Calculated properties

| Compound | Symmetry | System | Functional | Remark | Result |
|---|---|---|---|---|---|
| bare copper(111) versus amorphous SiO2, OH coverage 4.1 nm⁻² | - | initial uptake of (cyclopentadienyl)tris(dimethylamido)hafnium after the inhibitor pyridine (100 Pa; a full layer wherever it stays), precursor at 10 Pa | transition-state theory on r2SCAN+rVV10 (no better than guessing on published processes) | this method missed its lab check on sticking probabilities; first steps on ideal surfaces, not a film's selectivity; one patch of a glass that a learned potential made; the slab has a lower form; this approach missed its lab check on selectivity; uptake on Cu(111) is rough | lg of the substrate-to-substrate uptake rate ratio, Cu(111) divided by SiO2, T = 150 °C -29.9; lg of the substrate-to-substrate uptake rate ratio, Cu(111) divided by SiO2, T = 250 °C -25.4; lg of the substrate-to-substrate uptake rate ratio, Cu(111) divided by SiO2, T = 350 °C -0.8 |
| reaction CoH(PF3)4(g) + SiH4(g) → CoSi(s) + 4 PF3(g) + 5/2 H2(g) | - | - | rev-vdW-DF2 | this method missed its lab check, putting depositions too far uphill | reaction energy without zero-point or thermal corrections 0.70 eV; free energy change of the reaction at 200 °C, 1 bar of each gas -2.72 eV; free energy change of the reaction at 300 °C, 1 bar of each gas -3.36 eV; free energy change of the reaction at 400 °C, 1 bar of each gas -3.99 eV |
| NZr | Fm-3m, #225 | randomly distributed Zr vacancies, 5.8 per 100 lattice sites, or 12% of the Zr sites | GGA-PBEsol | - | g(E_F), electronic density of states per atom at the Fermi level 0.24 states/(eV atom) |
| amorphous Si3N4 with 4.3 NH2 and 4.3 NH per nm² | - | reaction N-H* + Hf(NMe2)4 → N-Hf(NMe2)3* + HNMe2 (Hf(NMe2)4 = tetrakis(dimethylamido)hafnium) at a full inhibitor layer of pivalic acid (bound by tBuCOOH + NH2* → C5H9O2* + NH3; 3.4 per nm²), 1.16 nm² cell, gas at 10 Pa | transition-state theory on optB88-vdW//r2SCAN+rVV10 | not checked against measurements; from a constrained structure, not a true saddle; its edge-sharing tetrahedra may be unusually reactive; one patch of a glass that a learned potential made; the slab has a lower form; with estimated vibrations | decadic logarithm of the rate coefficient in s⁻¹ for reaction out of the adsorbed state at 250 °C -85.0 |
| Si(100)-(2×1) slab with one OH at the same end of every dimer in a row and one H at the opposite end | - | Hf atom (in Cl2Hf; bonded to 2 Cl, and to 2 O of the surface) of the adsorbed product of the step O-H* + O-HfCl3* → (O)2HfCl2* + HCl (earlier: HfCl4 binds at O-H and loses Cl as HCl), coverage 0.85 per nm² | r2SCAN ΔSCF on r2SCAN+rVV10 geometries | not checked against measurements; the product may have lower forms; less sure for a transition metal in a compound | Hf 4f7/2 BE shift, initial-state part (reference: Hf bonded to 4 Cl in gas-phase HfCl4) -1.31 eV |
| Hf0.5Zr0.5O2 in the polar orthorhombic Pca2_1 structure with La replacing 12.5% and Ti replacing 6.25% of the cations, charge-balanced by vacancies on 3.12% of the O sites | - | stress-free, one quasi-random Hf13Zr13La4Ti2O62 cell, uniform polarization reversal with the polar and spacer layers swapping roles | r2SCAN+rVV10 | includes an atom's hop to another site | cell volume per cation at the saddle point 34.56 Å³; calculated VBM–CBM gap (at the transition state) 3.15 eV |
| Cl-covered Si(001)-2×1 | - | neutral Sn atom on Si's site, 2.36 nm² cell | ωB97M-V//r2SCAN+rVV10 | r2SCAN+rVV10 missed its lab check | E_seg, 9th → 1st (outermost) layer (negative if favorable) -0.01 eV; E(layer 2) − E(layer 9) -0.10 eV; E_seg(9→3), inter-row site, negative = favourable -0.23 eV; energy change on moving the atom from the ninth to the third layer, beneath a dimer row 0.06 eV; E(layer 4, between dimer rows) − E(layer 9) -0.19 eV; energy of the atom in the fourth layer under a dimer row relative to the ninth layer 0.14 eV |
| pristine Mo(110) | - | reaction MoCl5 → MoCl4* + Cl* at a full inhibitor layer of hexanethiol (bound by HexSH → C6H13* + S* + ½ H2; 2.6 per nm²), 1.54 nm² cell, gas at 10 Pa | transition-state theory on rev-vdW-DF2//r2SCAN+rVV10 | not checked against measurements; an upper limit; its electronic state is in doubt; other bonds change too; the adsorbed precursor is ionized, so this holds only at about one per cell; the inhibitors move aside, over an unknown barrier; with estimated vibrations | log10(r_net / s⁻¹) per site at 250 °C, competing reactions neglected 4.1; log10(r_net / s⁻¹) per site at 400 °C, competing reactions neglected 4.1; log10(r_net / s⁻¹) per site at 550 °C, competing reactions neglected 2.2 |
| homogeneous gas-phase protolytic reaction between BBr3 and CH3OH producing BBr2OCH3 and HBr | - | - | transition-state theory with Eckart tunneling on r2SCAN-D4//ωB97X-D3(BJ) | the same calculation in ωB97M-V missed its lab check on rates | log₁₀ of the rate coefficient in cm³ molecule⁻¹ s⁻¹ at 100 °C in the high-pressure limit -14.0; log₁₀ of the rate coefficient in cm³ molecule⁻¹ s⁻¹ at 200 °C in the high-pressure limit -14.0; log₁₀ of the rate coefficient in cm³ molecule⁻¹ s⁻¹ at 300 °C in the high-pressure limit -14.0; log₁₀ of the rate coefficient in cm³ molecule⁻¹ s⁻¹ at 400 °C in the high-pressure limit -14.0 |
| reaction EtCpH* → (EtCp)* + H* on Si-terminated NiSi2(111) | - | EtCpH: 1-ethylcyclopentadiene | harmonic transition-state theory on optB88-vdW//rev-vdW-DF2 | the same calculation in rev-vdW-DF2 missed its lab check on barriers | log10 of the forward rate constant in s⁻¹ at 200 °C 4.3; log10 of the forward rate constant in s⁻¹ at 300 °C 6.0; log10 of the forward rate constant in s⁻¹ at 400 °C 7.3; log10 of the reverse rate coefficient in s⁻¹ per surface site at 300 °C, for unit coverages of the reacting species 5.3; log10 of the reactive sticking coefficient at 300 °C -0.3 |
| O_i defect in amorphous In-Ga oxide, cation ratio In:Ga = 1:2 | - | at a site where it rests at charge 0 as a peroxide ion, with O bonded to Ga at 1.97 Å, Ga at 1.99 Å, and O bonded to Ga at 2.13 Å, In at 2.23 Å, Fermi level at the conduction band minimum, against ½O2 | DD-PBE0 | a learned potential made the glass; not checked against measurements, and a related check on crystals missed; one site in one model | formation energy of the defect in the 0 charge state 1.13 eV; formation energy of the defect in the -2 charge state -1.73 eV |
| Si–N bond-breaking reaction between HF2⁻ and Si(NH2)2-NH in the Si3N4 model ring Si(NH2)2NH(SiH2NH)2 under aqueous conditions | - | 3 further explicit waters, etchant at 1 mol/L, associative path | ωB97M-V/SMD//B3LYP-D4 | this method missed its lab check; ωB97M-V's Si-N barriers are far below those from measured etch rates | gas-phase electronic contribution to the activation free energy at 25 °C -44.6 kJ/mol; continuum solvation component of the Gibbs free energy barrier at 25 °C 10.1 kJ/mol; zero-point component ΔE_ZPE of the Gibbs activation energy at 25 °C 23.0 kJ/mol; thermal enthalpy term ΔH‡_therm of the Gibbs energy of activation at 25 °C -2.9 kJ/mol; entropy correction (-TΔS) to the Gibbs activation energy at 25 °C 61.4 kJ/mol |
| gas-phase dissociative ionization e⁻ + TaMe5 → TaMe4⁺ + CH3 + 2 e⁻ | - | - | B2GP-PLYP-D3(BJ)//ωB97X-D3(BJ) | not checked against measurements | thermochemical threshold at 0 K 8.00 eV |
| SiOCH, modeled as methylated amorphous SiO2 with 2.8 Si-CH3 and 1.4 OH per nm² | - | reaction AlH3(NMe3) → AlH3* + NMe3 (AlH3(NMe3) = trihydrido(trimethylamine)aluminium), 1.45 nm² cell | rev-vdW-DF2//r2SCAN+rVV10 | r2SCAN+rVV10 missed its lab check on barriers; one patch of a glass that a learned potential made; the saddle may be that of another motion; the slab may have a lower form | activation energy E_a referenced to the adsorbed state 0.85 eV; TS energy relative to separated reactants 0.10 eV |
| cubic diamond (C) | - | interstitial iron atom (Fe_{i}), neutral, 2 unpaired electrons, 1e20 defects/cm³ | r2SCAN + T-matrix and Boltzmann transport | this method missed its lab check; leaves out scattering by the defect's spin or reorientation | κ_lat(200 K) 734 W/mK; κ_lat(400 K) 338 W/mK; κ_lat(600 K) 299 W/mK |
| YAl3N4 | Cm | Ti on Y's site, an ordered alloy, with the pure elements as reservoirs | HSE | a hybrid suits this metal reservoir poorly; not checked against measurements | formation energy with the Fermi level at midgap -1.98 eV; stable charge state q at midgap E_F 1 e; defect formation energy of the +1 charge state for E_F at the valence band edge -3.85 eV; defect formation energy of the 0 charge state for E_F at the valence band edge -0.50 eV |
| surface reaction SiBr2I(a) → SiBrI(a) + Br(a) on the Si termination of HfSi(210) (unit cell axes b < c < a) | - | - | harmonic transition-state theory on RPBE//rev-vdW-DF2 | - | log10 of the forward rate constant in s⁻¹ at 200 °C 11.8; log10 of the forward rate constant in s⁻¹ at 300 °C 11.9; log10 of the forward rate constant in s⁻¹ at 400 °C 12.0; log10 of the reverse rate coefficient in s⁻¹ per surface site at 300 °C, for unit coverages of the reacting species 8.4 |
| a-InGaZnO4 (cooling rate 270 K/ps) | - | Ga atom (neighbours O at 1.83, 1.86 and 1.86 Å; H at 1.63 Å; nearest metal Zn at 2.90 Å; 1.63 Å from the defect) at an O vacancy holding one H (charge +1; as H on metal; the missing O was bonded to 2 In, 1 Ga and 1 Zn; nearest metals Ga at 1.8 Å, In at 2.2 Å, In at 2.3 Å, Zn at 2.4 Å and In at 3.6 Å) | r²SCAN | not checked against measurements; a learned potential made the glass; without the cell's charged background, about 0.2 eV higher per unit of positive charge; with the core hole its sign may differ | initial-state Ga 1s core-level binding energy shift relative to the Ga average in the defect-free film 0.32 eV; ΔE_B(Ga 1s, initial state) with respect to the same site in the defect-free cell 0.47 eV |
| Al(N(CH3)2)2* → Al(N(CH3)2)* + N(CH3)2* on the Al/Rh-terminated RhAl(110) surface | - | - | harmonic transition-state theory on optB88-vdW//rev-vdW-DF2 | the same calculation in rev-vdW-DF2 missed its lab check on barriers | log10 of the forward rate constant in s⁻¹ at 200 °C 5.6; log10 of the forward rate constant in s⁻¹ at 300 °C 7.0; log10 of the forward rate constant in s⁻¹ at 400 °C 8.1; log10 of the reverse rate coefficient in s⁻¹ per surface site at 300 °C, for unit coverages of the reacting species 10.1 |
| RuAl(110) slab, initially bare, with O surface coverage of 4.0 atoms per square nanometre | - | reaction O(g) → O(surface), 1.00 nm² cell | RPBE//r2SCAN+rVV10 | r2SCAN+rVV10 missed its lab check; r2SCAN+rVV10's magnetism here may be an artefact; this coverage is unstable against its neighbours, or a lower structure was missed | average reaction energy from zero to this coverage -5.51 eV |
| freestanding (-101)-oriented monoclinic Hf0.5Zr0.5O2 (P21/c) thin film with a thickness of 8 cation layers | - | Hf and Zr in alternate planes, at -3% biaxial strain, bare | r2SCAN+rVV10 | not checked against measurements | in-plane normal stress of the equally strained bulk along the 5.05 Å lattice vector (positive in tension) -8.06 GPa; in-plane normal stress of the equally strained bulk transverse to the 5.05 Å lattice vector (positive in tension) -11.45 GPa; absolute value of the bulk shear stress τ_xy at the film's strain (x along the 5.05 Å lattice vector, z along the film normal) 0.05 GPa; surface stress component parallel to the 5.05 Å lattice vector (positive = tensile) 1.07 N/m; τ_⊥ (surface stress normal to the 5.05 Å cell edge, tension positive) 5.91 N/m; shear surface stress abs(f_12) (axis 1 along the 5.05 Å lattice vector) 0.01 N/m |
| an isolated pair of neutral He and Rh atoms | - | lowest electronic state found, classical scattering by the repulsive part of the potential, by centre-of-mass energy | scalar-relativistic ωB97M-V | not checked against measurements | cross section for momentum transfer at an energy of 100 eV 1.51 Å²; cross section for momentum transfer at an energy of 300 eV 0.790 Å²; cross section for momentum transfer at an energy of 1000 eV 0.333 Å²; cross section for momentum transfer at an energy of 3000 eV 0.119 Å² |
| Σ57 (774)[1-10] symmetric tilt grain boundary in bcc W | - | - | PBEsol + spin-orbit coupling + Landauer transport | the same calculation in r2SCAN missed its lab check | RA product 1.62 fΩ m²; average probability of electron reflection 55.9 %; ballistic Landauer conductance per unit area 0.3457 ×10¹⁵ S/m² |
| Pt monomer on bare InP(110) | - | - | r2SCAN+rVV10 | - | nearest P neighbor distance in the transition-state geometry of the most favorable hop 2.34 angstrom; elevation above the unadsorbed surface's outermost atom at the activated state of the easiest hop 0.26 angstrom; q_Bader at the saddle point of the easiest hop -0.47 e; magnitude of the Hirshfeld atomic spin population N↑ − N↓ of the adatom at the easiest hop's saddle point 0.00 μB |